First-principles data

formula; space group; case; functional; remark; result
reactant complex of the gas-phase abstraction Ru(cod)(CO)3 + NH2 → Ru(cyclo[CH2CH2CHCHCH2CHCHCH])(CO)3 + NH3; -; "doublet; cod: 1,5-cyclooctadiene"; r²SCAN-D4//ωB97X-D3(BJ); not checked against measurements; H(298 K) − ΣH(free reactants, 298 K) -11.3 kJ/mol
Ru; P63/mmc; ordered alloy with S on 1 of 16 Ru sites, neutral Ru15S cell of symmetry Pm, in tension along [0001], other stresses relaxed; DFT-r2SCAN; the cell distorts with no load, and only one orientation of that was followed; "true axial stress σt under 1% tensile strain 4.34 GPa; true axial stress σt under 2.5% tensile strain 10.6 GPa; true axial stress σt under 5% tensile strain 19.7 GPa; true axial stress σt under 7.5% tensile strain 26.7 GPa; true axial stress σt under 8.8% tensile strain 28.8 GPa; true axial stress σt under 9.4% tensile strain 29.3 GPa"
rearranged form of amorphous Al2O3 with OH, then modified (added HCl: 0.9 per nm²); -; recoil ejection of AlCl from the surface, kick along the outward normal to the group fragment of 1 Al and 1 Cl as a whole, which has 4 Al-O bonds to the surface and whose Al lies 2.50 Å below the highest atom, 1.11 nm² cell at 0 K; DFT-r2SCAN; a learned potential made the glass; "average Al-O bond length to the surface before the kick 1.92 Å; d_Al–Cl (intragroup, before kick) 2.18 Å; net Bader charge on the group before the kick 1.65 e; net atomic charge from Bader analysis of the Al atom about to be kicked 2.49 e; average QTAIM charge of the O atoms directly bonded to it before the impulse -1.65 e"
F on N's site with added H near the interface of Al2O3 on GaN(0001); -; 0.4 Å into the GaN from interface 1, the Ga face, (0001), of GaN against Al2O3; DFT-HSE06; "one site in one model; this method missed its lab check"; A_iso(69Ga) of the atom with the highest spin population, q = +2 2512.7 MHz
zinc-blende CdTe; F-43m; I on Te's site, charge +1, atom: Cd with 3 Te at 2.79 to 2.80 Å and 1 I at 3.11 Å, 3.1 Å from the defect; r²SCAN ΔSCF; such values missed their lab check, which had only other elements; "Cd 3d core-level binding energy shift from the defect-free crystal 0.52 eV; initial-state Cd 3d binding-energy shift with respect to the pristine crystal 0.47 eV; final-state contribution to the Cd 3d core-level shift relative to the perfect crystal 0.05 eV"
clean W(110) surface; -; "band of the W-C stretch of CH bonded to two C and W (mixed with the symmetric W-C stretch of CH bonded to two C and two W; C-C stretch of CH bonded to two C and W; the lower in wavenumber of 2 such; one mode per cell) at the reacting site after the step RuCp2 → Ru(C5H5)* + C5H5*, 1.1 nm² cell"; r²SCAN+rVV10; "not checked against measurements; the product may have lower forms"; infrared band strength per cell for out-of-plane polarisation 0.0 km/mol
ordered inverse spinel Zn2SnO4; #91; molybdenum substitutional on zinc (Mo_Zn), on the 4a site with 6 O neighbours at a mean 2.13 Å; r²SCAN with HSE06 band edges; "a lower state may be missing; less sure for a partly filled d or f shell; the host's gap may be too narrow"; "(+2/+1) level relative to the valence band maximum 2.32 eV; (+2/+1) level's depth below the conduction band minimum 0.95 eV"
diamond cubic Si; -; bismuth–silicon complex (Bi_Si–Si_i), charge 0, spin 1/2, about Cs symmetry, nucleus: Si with 4 Si at 2.35 to 2.43 Å, 3.24 Å from the atom with the most spin, mean of 2 alike; DFT-HSE06; the isotropic part lacks core polarization; "²⁹Si A-tensor principal component of least magnitude -76.1 MHz; intermediate-magnitude principal value of the ²⁹Si hyperfine tensor -77.0 MHz; largest-magnitude principal value of the ²⁹Si hyperfine tensor -81.4 MHz"
a-InGaZnO (In:Ga:Zn = 1:3:6); -; "Zn atom (bonded to 4 O; 3.47 Å from the defect) at interstitial H (charge -1; as a hydroxyl; nearest metals Ga at 2.5 Å, Zn at 2.7 Å, Ga at 2.8 Å, Zn at 2.9 Å and In at 2.9 Å)"; DFT-r2SCAN; "not checked against measurements; a learned potential made the glass; metals trap two of the electrons, and in HSE06 such forms are almost never as stable as charge +1; includes a lasting rearrangement of the glass; without the cell's charged background, about 0.2 eV higher per unit of positive charge; with the core hole its sign may differ"; "initial-state contribution to the Zn 1s binding energy shift from the average over Zn atoms in the defect-free film 0.18 eV; Zn 1s BE shift (initial state only, same atom, defective minus pristine) -0.08 eV"
bare (110)-oriented NiAl surface; -; ordered monolayer of the carboxylic acid C13H10O2 (R-COOH → RCOO* + ½ H2, R = biphenyl-4-yl), 4.33 molecules per nm², 2 per cell; rev-vdW-DF2; "this kind of calculation missed its lab check; such tilts were far too large"; average tilt of the tails away from the perpendicular to the surface 12 °
HfO2/SiO2/Si0.75Ge0.25(001) (channel strained to Si); -; "Si atom (bonded to 3 Si at 2.36 to 2.39 Å and 1 Ge at 2.48 Å; 3.7 Å from the defect's centre; 7.4 Å into the Si0.75Ge0.25 from the Si0.75Ge0.25/SiO2 interface at the channel's upper face) at a Si vacancy (charge -1; spin moment 1 μB; 7.3 Å into the Si0.75Ge0.25 from the Si0.75Ge0.25/SiO2 interface at the channel's upper face) in a stack"; HSE06 ΔSCF; "atoms' shifts narrowly missed their lab check; one small model of the interface; the alloy is an ordered stand-in; the mean of any spin-split line; the frozen core made Si's shifts 12% too large in test molecules"; Si 2p binding energy minus its average over interior sites of the Si0.75Ge0.25 without the defect -0.39 eV
reaction Ir(MeCp)(chd)* → Ir(chd)* + (MeCp)* on Ir(211) precovered with 5.5 H per nm²; -; 1.82 nm² cell, chd: 1,3-cyclohexadiene; harmonic transition-state theory on rev-vdW-DF2; "this method missed its lab check on clean surfaces' barriers; may be too fast, as any rise to the separated fragments isn't counted"; log10 of the probability of reaction per impinging gas molecule at 300 °C, provided the layer does not block it 0.0
La2Si2O7 in the amorphous state; -; reaction Si-O + NH3 → Si-NH2 + H-O of one molecule with one Si-O bond, at one 1.64 Å bond picked for a low product, with the attacked Si bonded to 4 O, and the leaving O to 1 Si and 2 La at angles of 86° and 165° to the bond; transition-state theory on r²SCAN+rVV10; "not checked against measurements; a learned potential made the glass; other bonds change too; includes the molecule's move from another atom, where it may react more easily; rough, as the saddle's unstable mode wasn't resolved; no tunnelling or back reaction"; "log10(A/s⁻¹) at 25 °C (ZPE term included in A) 12.1; log10(A/s⁻¹) at 400 °C (ZPE term included in A) 12.0; log10(A/s⁻¹) at 900 °C (ZPE term included in A) 11.9"
ligand substitution [Ti(H2O)6]³⁺ + HPO4²⁻ → [Ti(H2PO4)(OH)(H2O)4]⁺ + H2O in water; -; ligand, in any protonation state: phosphate; ωB97M-V/C-PCM//B3LYP-D4 with no outer waters; the same calculation in ωB97M-V/SMD missed its lab check; log10 of the stability constant at 25 °C 43.5
SiH4(ads) on (Ni,Si)-terminated NiSi(111) with CH2CHCH2(ads) already present at 1.7 nm⁻²; -; 1.16 nm² cell; rev-vdW-DF2; "this method missed its lab check on clean surfaces; it may split as it lands"; adsorption energy ΔE_ads (exothermic negative) -0.29 eV
zincite (ZnO); -; tantalum substitutional on zinc (Ta_Zn), charge +3; r²SCAN + T-matrix; "not checked against measurements; the defect's scattering is probably a little low; a charged defect's resonance can depend on the cell's size"; lowest phonon resonance frequency (sharp or broad resonance) in the scattering phase shifts 1.2 THz
the reaction Al(CH2CHCH2)(CH3)* → Al(CH3)* + CH2CHCH2* on Al-terminated Ni2Al3(10-11); -; -; rev-vdW-DF2; -; "Al–C distance in the transition state, breaking bond 3.57 Å; imaginary frequency of the transition state (magnitude, rigid slab) 45 cm^-1; ZPE correction to the forward barrier -0.01 eV"
bare non-crystalline HfO2; -; "C atom (in C5H7O2; bonded to 3 H and C; one of 2 alike) of reacted acetylacetone (enol) (split into C5H7O2 (on Hf) and H (on O)), coverage 0.84 per nm²"; r²SCAN ΔSCF on r²SCAN+rVV10 geometries; "its lab check passed, but had no case like this; one small patch, and a learned potential made the glass; other products may be lower"; C 1s binding energy (referenced to the vacuum level of the adsorbate-free surface, calibrated to one measured line) 291.00 eV
the reaction Al(N(CH3)2)2(acac)* → Al(N(CH3)2)2* + acac* on Al/Ru-terminated RuAl(110); -; acac: acetylacetonate; optB88-vdW//rev-vdW-DF2; this method puts whole depositions too far uphill; ΔE of reaction with adsorbates at infinite separation 0.65 eV
the reaction AlI3* → AlI2* + I* on Al-terminated γ-TiAl(110) precovered with 4.4 N(CH3)2 per nm²; -; 1.37 nm² cell; optB88-vdW//rev-vdW-DF2; "the same calculation in rev-vdW-DF2 missed its lab check on clean surfaces' barriers; the saddle has no imaginary mode on a rigid slab; the layer rearranges into a higher form than its reference, and a lower one may exist; any barrier to entering the layer is left out"; transition-state energy referenced to the vapour-phase reactant 0.16 eV
silicon-rich hydrogenated amorphous silicon nitride (SiN:H) with 13% H (modelled as Si52N56H16); -; reaction Si-H + H2 → Si-H + H2 of one molecule with one Si-H bond, at one 1.49 Å bond picked as typical, with the attacked Si bonded to 1 H, 1 N and 2 Si, and the leaving H to 1 Si, with the molecule beside it, before it reacts; r²SCAN+rVV10; the glass is a bond-switching model; "Si(attacked)–H(leaving) distance 1.49 Å; Si–H attack distance (target atom to the attacking atom of the molecule) 3.27 Å; r(attacking H···transferred H) 0.75 Å; H–H distance between the leaving and transferred atoms 3.49 Å"
a-InGaZnO (In:Ga:Zn = 1:4:1); -; "Ga atom (bonded to 4 O; 3.53 Å from the defect) at interstitial H (charge +1; as a hydroxyl; nearest metals Ga at 2.4 Å, In at 2.8 Å, Ga at 2.8 Å, Ga at 3.0 Å and In at 3.1 Å)"; DFT-r2SCAN; "not checked against measurements; a learned potential made the glass; without the cell's charged background, about 0.2 eV higher per unit of positive charge; with the core hole its sign may differ"; "initial-state contribution to the Ga 1s binding energy shift from the average over Ga atoms in the defect-free film 0.35 eV; Ga 1s BE shift (initial state only, same atom, defective minus pristine) 0.10 eV"
4H-SiC; #186; silicon–fluorine complex (Si_C–F_i), 4H polytype, charge +1, on the C site with 4 Si at 1.89 Å, atom: Si with 1 F at 1.64 Å and 3 Si at 2.11 to 2.16 Å, part of the defect; HSE06 ΔSCF on r²SCAN geometries; "such values missed their lab check; the frozen core may make Si's shifts 10 to 20% too large"; Si 2p core-level binding energy shift relative to the average over Si sites in the perfect crystal -0.97 eV
monoclinic ZrO2; -; niobium–fluorine complex (Nb_Zr–F_i), charge -2, spin 1, about C1 symmetry, nucleus: O with 3 Zr at 2.14 to 2.22 Å and 1 Nb at 2.22 Å, 2.22 Å from the atom with the most spin; r²SCAN on HSE06 geometries; -; "CQ(¹⁷O) -0.70 MHz; Voronoi spin population of the atom 0.058 electrons"